Computed values

At the DFT-PBEsol level, the (001) surface of Ga$_{3}$La in C2/m (6.9 Å thick) shows a work function of 4.04 eV. According to DFT-PBEsol, a slab cut parallel to the (001) plane of Ag$_{2}$In (film thickness ca. 12 Å, {0001} surface in the underlying hexagonal setting, Sn substitution at the outermost In positions) (remark: doubtful) has a work function of 4.36 eV. At the DFT-HSE06 level, the (11$\bar{2}$0) surface of CCuNb$_{2}$S$_{2}$ in P3m1 (6.6 Å thick) shows a work function of 4.56 eV. At the HSE12s level, a slab cut parallel to the (001) plane of Mg$_{2}$Pd$_{4}$Sn$_{3}$ (~9 Å slab cut parallel to the {0001} planes of the hexagonal parent structure) shows a work function of 4.76 eV. According to r2SCAN+D3(BJ), the (100) surface of CuV$_{3}$ in Cmmm (9.2 Å thick) has a work function of 3.83 eV. According to DFT-PBEsol, the (110) surface of Cu$_{2}$MoTi$_{3}$ in P4/mmm (4.4 Å thick) has a work function of 4.39 eV. At the HISS level, the (10$\bar{1}$0) surface of AuInZr in P$\bar{6}$2m (18.7 Å thick) shows a work function of 4.13 eV. At the DFT-PBEsol level, the (001) surface of As$_{4}$PSn$_{5}$ in I4/mmm (14.2 Å thick) shows a work function of 4.24 eV. At the DFT-HSE06 level, the (11-20) surface of CrNbCN in R3m (6.1 Å film) (remark: doubtful: the run may have ended in a false, metastable or unconverged electronic or spin state) shows a work function of 3.77 eV. At the DFT-PBEsol level, a slab cut parallel to the (100) plane of Al$_{5}$Ni$_{2}$Ti (thickness ≈ 8 Å, indices referred to the ordered cell, Si substituted for the outermost Al) shows a work function of 4.80 eV. At the DFT-r2SCAN level, the (110) surface of Ag$_{4}$Ba$_{3}$La in P4/mmm (13.9 Å thick) shows a work function of 2.43 eV. According to vdW-DF2, the (110) surface of CoTa in Cmcm (8.5 Å thick) has a work function of 4.47 eV. At the DFT-HSE06 level, the (110) surface of AlCuRhSc in F$\bar{4}$3m (8.7 Å thick) shows a work function of 3.94 eV. According to DFT-HSE06, the (11$\bar{2}$0) surface of double hexagonal close-packed FeH (3.9 Å thick) (remark: doubtful) has a work function of 3.25 eV. At the r2SCAN+SOC level, the (100) surface of NZnZr$_{2}$ in Cmcm (8.1 Å thick) shows a work function of 3.13 eV. According to HSEsol, the (100) surface of Ca$_{2}$CuO$_{3}$ in Immm (4.8 Å thick) has a work function of 3.53 eV. At the r2SCAN-L level, the (001) surface of Al$_{2}$LuNi in Cmcm (16.9 Å thick) shows a work function of 4.05 eV. At the r2SCAN+rVV10 level, the (101) surface of CaSr$_{8}$ in I4/mmm (10.6 Å thick) shows a work function of 2.52 eV. According to v2-sregTM, the (101) surface of CaRhSb$_{2}$ in P4/nmm (7.9 Å thick) has a work function of 4.31 eV. At the HISS level, the (010) surface of AlPdPt$_{2}$Ti$_{3}$Zn$_{2}$ in Amm2 (19.3 Å thick) shows a work function of 4.57 eV. At the HISS level, a slab cut parallel to the (001) plane of Ge$_{2}$NbSc$_{2}$Ta (thickness of about 15 Å, with substitution of the outermost Sc by Hf) shows a work function of 2.84 eV. According to DFT-r2SCAN, a slab cut parallel to the (100) plane of Fe$_{3}$Pt (thickness of about 7 Å, with substitution of the outermost Fe by Mo) (remark: doubtful) has a work function of 4.91 eV. At the DFT-HSE06 level, the (101) surface of AgSr$_{2}$ in I4/mcm (15.8 Å thick) shows a work function of 2.55 eV. At the DFT-HSE06 level, the (110) surface of CuLa$_{4}$Zn in P4/mmm (7.9 Å thick) shows a work function of 2.76 eV. At the vdW-DF3-opt1 level, a slab cut parallel to the (10$\bar{1}$0) plane of GeNi$_{6}$Zn$_{2}$ (thickness ≈ 12 Å, indices referred to the ordered cell, Au substituted for the outermost Ni) shows a work function of 5.32 eV. At the SG4 level, the (010) surface of N$_{6}$RuTi$_{3}$Zr$_{2}$ in C2/m (13.8 Å thick) shows a work function of 2.94 eV. At the DFT-r2SCAN level, the (11$\bar{2}$0) surface of Co$_{3}$Fe in R$\bar{3}$m (3.7 Å thick) shows a work function of 4.07 eV. According to DFT-PBEsol, the (100) surface of orthorhombic B$_{2}$Ru (10.0 Å thick) has a work function of 5.08 eV. At the DFT-PBEsol level, the (100) surface of SrAgAl2Si in Imm2 (4.2 Å film) shows a work function of 3.52 eV. At the DFT (LDA) level, the (110) surface of Hf4MnFe3 in P4/mmm (11.0 Å film) shows a work function of 4.12 eV. According to DFT-PBEsol, the (010) surface of orthorhombic SnTi$_{3}$ (10.4 Å thick) has a work function of 4.10 eV. At the HISS+SOC level, the (001) surface of AuCaIn$_{2}$ in Cmcm (11.3 Å thick) shows a work function of 4.23 eV.